Computed values

1. orthorhombic InAlN2 [Pmn21, No. 31], Al(In)[0], pure-element reservoirs, 32-atom supercell: SevenNet-l3i5 (machine-learned potential) energy of formation -2.96 eV
2. rhombohedral CdHgS2 [R3m, No. 160], (11-20) face, 4.2 Å thick layer: GGA-PBE surface energy per unit area 0.20 J/m2
3. monoclinic GeSi2N4 [Pm, No. 6], C(N) (site 3 of 8), 12.5% C doping: DFT-LDA total spin moment m_s of the cell 0.972 μ_B, maximum site-projected spin moment 0.356 μ_B
4. tetragonal Mn2CoNi [P4/mmm, No. 123]: BLYP (remark: doubtful: it includes the strain energy of another functional's geometry) formation enthalpy -0.03 eV atom⁻¹
5. HfTaSe4, Cl(Se) (next to 1 Hf and 2 Ta) in a sheet, 12.5% Cl doping: GGA-PBEsol (remark: doubtful) WF 5.05 eV
6. Nb3Ga2 [P4/mbm], Si substituting for Ga, 12.5% Si: GGA-PBEsol electronic density of states near the Fermi level (within about 0.4 eV) 0.409 states/eV per atom
7. Sr2TiRuO6 [P4/mmm], neutral O vacancy (next to 2 Ru), 30-atom cell, from the pure elements: MACE-MPA-0 (machine-learned potential) energy of formation 3.38 eV
8. Al2Cu, (101) film, about 10 Å thick, with Ru for the outermost Cu: PW91 electronic density of states near the Fermi level (within about 0.2 eV) 0.382 states/eV per atom
9. monoclinic Cs4Pb4Br11Cl [Pm, No. 6]: PET-OMAD-S+D3(BJ) (machine-learned potential) v_t (polycrystal) 1.267 km s⁻¹, θ_D from the mean sound velocity 130.1 K
10. hafnium oxide (HfO2), (100) surface slab, ~12 Å thick, outermost O replaced by Se: HSE06@PBE VBM depth below vacuum 5.70 eV
11. Sn5ZnO6 [Pmm2], sheet, 1 layer: SevenNet-0+D3(BJ) (machine-learned potential) formation enthalpy -1.25 eV atom⁻¹
12. trigonal In2PSb [P3m1, No. 156], (11-20) face, 8.7 Å thick layer: GGA-PBEsol calculated direct gap E_g,dir 1.075 eV
13. rhombohedral WRu [R-3m, No. 166]: r2SCAN+SOC calculated E_g 0.00 eV [experimental value: WRu (phase not stated): band gap = 0 eV (a metal, no gap)]
14. monoclinic zirconia [P21/c, No. 14], (001) face, 10.4 Å thick layer: GGA-PBEsol CBM depth below vacuum 3.50 eV [experimental value: ZrO2 (phase not stated): electron affinity = 2.4 eV]
15. O'3-sodium nickel oxide, H(i)[0], pure-element reservoirs, 36-atom supercell: GGA-PBEsol energy of formation 0.11 eV
16. rhombohedral LiBiCl6 [R-3, No. 148], Zn(Li), 1/4 substitution: GGA-PBE substitution energy E_sub 0.33 eV